Y₂PoO₂ [I4/mmm, No. 139] by derived from a search for surface states (r²SCAN) -> bulk bandgap retention at the surface with a semilocal functional 94 %